Formula  Symmetry  Theory  Formation energy per atom [eV per atom]
barium yttrium indium selenide Ba2YInSe5  Cmc21  r2SCAN  -1.93
antifluorite potassium telluride  -  r2SCAN+rVV10  -1.21